Calculated properties

ErCuS2 (space group Pnma), Mg on Cu's site; HSE06 (remark: 4f levels left out); (0/+) defect level above the top of the valence band: 2.61 eV; (0/+) defect level below the bottom of the conduction band: 0.05 eV
CrVO4-type InPO4 (space group Cmcm), Zr on In's site, in the growth that favours it most; r2SCAN with HSE06 band edges (remark: further charges may be stable); defect formation energy of the +1 charge state for EF at the valence band edge: -2.55 eV; defect formation energy of the 0 charge state for EF at the valence band edge: 1.03 eV
(110) Bi(TeO3)I surface (space group P2_1/c), top layer O, then O (out of TeO2), Te, TeO (out of TeO2) and O, from the bulk band edges; HSE06; electron affinity χ: 3.0 eV
Ba2HfSe2S2 (space group I4/mmm), hafnium-on-barium antisite, in the growth environment that most promotes this defect; r2SCAN+rVV10 with HSE06 band edges (remark: further charges may be stable); formation energy ΔEf with the Fermi level at the center of the bandgap: -0.44 eV
(100) B2 ZrPd surface, top layer a half-occupied layer of Pd, then Zr; r2SCAN; surface relaxation Δz of the outer Pd atoms (relative to the slab center, outward positive): -0.23 Å
TmN (space group Fm-3m), (210) surface, ending in TmN over TmN, from the bulk band edges; HSE06 (remark: 4f levels left out); ionization potential: 3.8 eV
AgZnVO4 (space group I-4), substitutional silicon on the vanadium site; r2SCAN with HSE06 band edges (remark: further charges may be stable); unpaired electron number in the q = 0 state: 1; unpaired electron number in the q = -1 state: 0.00
(111) CsCl-type LaHg surface, top layer a half-occupied layer of Hg, then La; r2SCAN; electron work function: 3.0 eV
La2SiO4Se (space group Pbcm), substitutional nitrogen on the oxygen site, 8e (0.45, 0.23, 0.62); r2SCAN with HSE06 band edges; (−/0) defect level above the top of the valence band: 0.63 eV; (−/0) defect level below the bottom of the conduction band: 3.13 eV
(110) NiSeO3 surface (space group Pnma), top layer a half-occupied layer of Se2O2, then O, from the bulk band edges; HSE06; ionization potential: 7.4 eV
Mg3Ir (space group P63cm), (10-10) surface, ending in Mg over MgIr, Mg and Mg3Ir; r2SCAN; direction-averaged surface stress (tensile positive): 0.7 N/m
MgAu2Ga (space group P63/mmc), (0001) surface, ending in half a plane of Au over Ga and, on the other side, ending in half a plane of Au over Mg; r2SCAN; averaged surface energy E_surf: 1.11 J/m²; average of the principal surface stresses (mean of both faces, tension positive): 0.8 N/m
(01-1) CoMnV4O12 surface (space group P1), top layer 2 O, then MnV2O2, from the bulk band edges; HSE06; ionization potential: 8.1 eV
(01-15) AuRhS2 surface (space group R-3m), top layer a half-occupied layer of Au, then S, from the bulk band edges; HSE06; ionization potential: 6.1 eV
Ni4Nb2O9 (space group Pbcn), (101) surface, ending in O (out of 5 O) over O, Ni, 4 O (out of 5 O), Nb, Ni, Ni2Nb, 6 O, Ni2Nb, Ni, Nb and 5 O, from the bulk band edges; r2SCAN+U; ionization potential: 7.1 eV
V2Te2O9 (space group P21/c), O vacancy, site 4e at 0.19 0.64 0.95; r2SCAN with HSE06 band edges (remark: further charges may be stable); unpaired electron number in the q = +2 state: 0.00; unpaired electron number in the q = +1 state: 1